First-principles data

## Hf3Co4Si4 (Immm), neutral vacant Hf site (6-fold site), 33-atom cell
DFT-HSE06 results
electronic density of states near the Fermi level (within about 0.4 eV): 0.433 states/eV per atom

## Sc4SnBiN2 (P-6m2), neutral Bi antisite on the Sn site, 32-atom cell
r²SCAN+SOC results
electronic density of states near the Fermi level (within about 0.4 eV): 0.454 states/eV per atom

## Ta2NbMoSe8 (Imm2)
HSE06+D3(BJ) results
electronic density of states near the Fermi level (within about 0.4 eV): 0.458 states/eV per atom

## MgTa3B8 (P6/mmm), neutral interstitial H atom, 48-atom cell
rVV10 results
electronic density of states near the Fermi level (within about 0.4 eV): 0.218 states/eV per atom

## L12 TaRh3, Cu atom occupying a Ta lattice site, 1 in 8
DFT-HSE06 results
electronic density of states near the Fermi level (within about 0.4 eV): 0.430 states/eV per atom

## Mo3Al8 (C2/m)
TM results
electronic density of states near the Fermi level (within about 0.4 eV): 0.194 states/eV per atom

## Pt7Cu (Fm-3m), Zn atom occupying a Cu lattice site, 1 in 4
vdW-DF-cx results
electronic density of states near the Fermi level (within about 0.4 eV): 1.117 states/eV per atom

## Pt4Pd3 (Immm), neutral vacant Pt site (next to 5 Pd and 7 Pt), 35-atom cell
DFT-HSE06 results
electronic density of states near the Fermi level (within about 0.4 eV): 1.172 states/eV per atom

## LaIr2GeSi (I4mm)
DFT-r2SCAN results
electronic density of states near the Fermi level (within about 0.4 eV): 0.354 states/eV per atom

## NiCu2Al4 (I4/mmm), neutral Cu vacancy, 28-atom cell
DFT-r2SCAN results
electronic density of states near the Fermi level (within about 0.4 eV): 0.251 states/eV per atom

## Cr2GaC (R-3m), neutral Cr vacancy, 28-atom cell
DFT-PBEsol results
electronic density of states near the Fermi level (within about 0.4 eV): 0.855 states/eV per atom
spin polarisation of the electronic states near the Fermi level: 7.33 %
total spin magnetic moment of the cell: 7.461 μB
largest local magnetic moment (spin contribution): 0.986 μB

## Zr4Ag (I4/mmm)
DFT-PBEsol results
electronic density of states near the Fermi level (within about 0.4 eV): 0.953 states/eV per atom

## Nb7Mo5 (Cmmm), vanadium atom occupying a Mo lattice site (next to 4 Mo and 4 Nb), 1 in 10
DFT-r2SCAN results
electronic density of states near the Fermi level (within about 0.4 eV): 0.898 states/eV per atom

## rock-salt InN (Fm-3m)
vdW-DF3-opt2 results
electronic density of states near the Fermi level (within about 0.4 eV): 0.184 states/eV per atom
isotropic shear modulus μ (Hill approximation): 100.7 GPa
polycrystalline Young's modulus (Hill): 251.6 GPa
elastic stiffness constant C11: 270.6 GPa
elastic stiffness constant C12: 116.0 GPa
elastic stiffness constant C44: 120.1 GPa

## Mg3Y4Ru2 (P2/m), neutral Mg antisite on the Ru site, 36-atom cell
r²SCAN+SOC results
electronic density of states near the Fermi level (within about 0.4 eV): 0.773 states/eV per atom

## La2Au3Al4Si2 (Cmmm)
DFT-r2SCAN results
electronic density of states near the Fermi level (within about 0.4 eV): 0.347 states/eV per atom

## η2-AlCu, Pd atom occupying a Cu lattice site (site 2 of 3), 1 in 15
DFT-PBEsol results
electronic density of states near the Fermi level (within about 0.4 eV): 0.202 states/eV per atom

## TaRhP (P31m)
DFT-r2SCAN results
remark: doubtful: the average over energy may be far from the value at the Fermi level itself, and can even change the other way
electronic density of states near the Fermi level (within about 0.4 eV): 0.482 states/eV per atom

## Sc2AsTe (R-3m)
rev-vdW-DF2 results
electronic density of states near the Fermi level (within about 0.4 eV): 0.478 states/eV per atom

## Mo2VSnS8 (P3m1), Sb atom occupying a Mo lattice site (site 1 of 2), 1 in 6
r²SCAN+rVV10 results
electronic density of states near the Fermi level (within about 0.4 eV): 0.215 states/eV per atom
spin polarisation of the electronic states near the Fermi level: 9.54 %
total spin magnetic moment of the cell: 3.073 μB
largest local magnetic moment (spin contribution): 1.115 μB

## Nb2MoSe2Te4 (P3m1), Bi substituting for Te (site 3 of 4), 1 in 16
rVV10 results
remark: doubtful: the cells may differ in a second way, such as a distortion that only some of them made, so their differences needn't come from the stated change
electronic density of states near the Fermi level (within about 0.4 eV): 0.645 states/eV per atom

## ScPd (Pm-3m), neutral vacant Pd site, 32-atom cell
DFT-r2SCAN results
electronic density of states near the Fermi level (within about 0.4 eV): 0.662 states/eV per atom

## Ga3Al2P3Sb2 (R3m)
DFT (LDA) results
electronic density of states near the Fermi level (within about 0.4 eV): 0.052 states/eV per atom

## HfCo4Ag (F-43m)
DFT-r2SCAN results
electronic density of states near the Fermi level (within about 0.4 eV): 0.927 states/eV per atom
spin polarisation of the electronic states near the Fermi level: -56.01 %
largest local magnetic moment (spin contribution): 1.758 μB

## 3R-tantalum diselenide, In atom occupying a Ta lattice site, 25% In
r²SCAN+D3(BJ) results
electronic density of states near the Fermi level (within about 0.4 eV): 0.256 states/eV per atom

## Hf3In (P63/mmc)
DFT-r2SCAN results
electronic density of states near the Fermi level (within about 0.4 eV): 0.785 states/eV per atom
isotropic shear modulus μ (Hill approximation): 55.31 GPa
polycrystalline Young's modulus (Hill): 142.7 GPa
elastic stiffness constant C11: 178.8 GPa
elastic stiffness constant C12: 86.70 GPa
elastic stiffness constant C13: 66.96 GPa

## La2Pt3AgSi4 (P-4m2), Ge substituting for Si (site 1 of 3), 25% Ge
DFT-r2SCAN results
electronic density of states near the Fermi level (within about 0.4 eV): 0.418 states/eV per atom

## V2TiMoO8 (Cmm2), F substituting for O (site 3 of 4), 1 in 16
DFT-HSE06 results
electronic density of states near the Fermi level (within about 0.4 eV): 0.053 states/eV per atom
spin polarisation of the electronic states near the Fermi level: 99.86 %
total spin magnetic moment of the cell: 9 μB
largest local magnetic moment (spin contribution): 1.494 μB

## Ti2CrCo (Fm-3m)
DFT-r2SCAN results
remark: doubtful
electronic density of states near the Fermi level (within about 0.4 eV): 0.977 states/eV per atom
spin polarisation of the electronic states near the Fermi level: -34.72 %
largest local magnetic moment (spin contribution): 2.272 μB

## TiTaIr2Co4 (Pmm2), neutral Co vacancy (site 2 of 4), 32-atom cell
mBEEF results
electronic density of states near the Fermi level (within about 0.4 eV): 0.594 states/eV per atom
spin polarisation of the electronic states near the Fermi level: -46.79 %
total spin magnetic moment of the cell: 16.21 μB
largest local magnetic moment (spin contribution): 1.405 μB

## Mg3Pd4In2 (P-3m1), neutral Mg antisite on the In site, 36-atom cell
DFT-r2SCAN results
electronic density of states near the Fermi level (within about 0.4 eV): 0.354 states/eV per atom

## Co3Ni3Si4 (Pmm2), Au atom occupying a Ni lattice site (next to 2 Co, 3 Ni and 6 Si), 1 in 12
DFT-HSE06 results
electronic density of states near the Fermi level (within about 0.4 eV): 0.234 states/eV per atom
spin polarisation of the electronic states near the Fermi level: -2.74 %
total spin magnetic moment of the cell: 17.06 μB
largest local magnetic moment (spin contribution): 1.927 μB